Calculated properties

| Crystal | Space group | Case | Theory | Remark | Result |
|---|---|---|---|---|---|
| beta-tantalum oxynitride | - | - | the Bethe-Salpeter equation (on r²SCAN's bands) | - | binding energy of the lowest singlet exciton by the Bethe-Salpeter equation 0.185 eV; height of the first bright exciton above the lowest singlet 36 meV; separation of the lowest singlet from the first that isn't dark 0.000 meV; total oscillator strength of the first bright exciton 0.17 per nm³; best-polarised oscillator strength of the first bright exciton 0.5 per nm³; height of the lowest singlet exciton above the lowest triplet 23.9 meV |
| Mn3(SeO3)4 | #14 | temperature: 300 | r²SCAN+U | - | share of the heat-carrying phonons' scattering that is by four-phonon collisions at 300 K by the Boltzmann equation in r2SCAN+U 12.0 %; free path beyond which half of the heat is carried at 300 K by the Boltzmann equation in r2SCAN+U 18.6 nm |
| Sr4Nb25O40(100) | #10 | - | r²SCAN | - | work function 3.26 eV |
| Ba2RuO5 | #107 | - | Boltzmann equation in r²SCAN | - | share of the lattice thermal conductivity that is tunnelling between modes at 300 K by the Boltzmann equation in r2SCAN 8.39 %; ratio of the best direction's lattice thermal conductivity to the worst's at 300 K by the Boltzmann equation in r2SCAN 1.22; lattice thermal conductivity in its worst direction at 300 K by the Boltzmann equation in r2SCAN 1.79 W/(m K); mean width of the phonons, as a share of their frequency, at 300 K by the Boltzmann equation in r2SCAN 3.50 %; mean lattice thermal conductivity in r2SCAN at 300 K 1.91 W/(m K) |
| Sc4SiS2(131) | #63 | - | r²SCAN | - | surface energy 1.09 J/m2 |
| Nd2IrAg | #11 | - | r²SCAN, from the optical spectrum | - | plasma energy of the free electrons 3.68 eV |
| ThFe2Al10 | Cmcm | - | r²SCAN | - | width of the hyperbolic range of photon energy 0.00 eV; chroma C* 1; lightness L* 83; redness a* 0.00; yellowness b* 1; least plasma energy over polarisations 1.79 eV |
| BiInO2 | P21/m | element: O | HSE06, with a core hole | - | range of the O 1s binding energies over the sites in HSE06 0.61 eV |
| ZnMn2O4 | I41/amd | - | Boltzmann equation in r²SCAN | without scattering by spins | ratio of the best direction's lattice thermal conductivity to the worst's at 300 K by the Boltzmann equation in r2SCAN 1.64; lattice thermal conductivity in its worst direction at 300 K by the Boltzmann equation in r2SCAN 12.27 W/(m K); mean lattice thermal conductivity in r2SCAN at 300 K 17.48 W/(m K) |
| Ca2Ge3O8 | #12 | - | r²SCAN+U | - | density 4.68 g/cm³; energy above competing phases 18 meV/atom |
| Ca3Pb2O7 | #36 | - | r²SCANh | - | volume 14.0 Å³/atom |
| Ge2Te3 | #148 | - | HSE | - | volume 38.3 Å³/atom |
| NdTmTe3 | #62 | - | Boltzmann equation in r²SCAN+rVV10 | - | share of the lattice thermal conductivity that is tunnelling between modes at 300 K by the Boltzmann equation in r2SCAN 16.41 %; ratio of the best direction's lattice thermal conductivity to the worst's at 300 K by the Boltzmann equation in r2SCAN 1.34; lattice thermal conductivity in its worst direction at 300 K by the Boltzmann equation in r2SCAN 1.00 W/(m K); mean width of the phonons, as a share of their frequency, at 300 K by the Boltzmann equation in r2SCAN 2.10 %; mean lattice thermal conductivity in r2SCAN with dispersion forces at 300 K 1.13 W/(m K) |
| Ba2S3 | I41md | gap: HSE06, wavelength: 193, period: 100, width: 30, height: 225 | r²SCAN+U+rVV10 with the gap of HSE06, with independent particles | - | film's refractive index n at 193 nm 2.79; film's extinction coefficient k at 193 nm 1.33 |
| Mg2ZnO3 | #164 | ion: Mg, by: vacancy, directions: 1 | a search for hops corrected in HSE06 (with a learned potential, which alone relaxed some or all structures) | - | migration barrier for Mg by vacancies along the easiest path, by HSE06 2.08 eV |
| ilmenite-type MgMnO3 | - | - | r²SCAN+U, at 300 K with vibrations | - | volume at 300 K with vibrations by r2SCAN+U 9.79 Å³ per atom |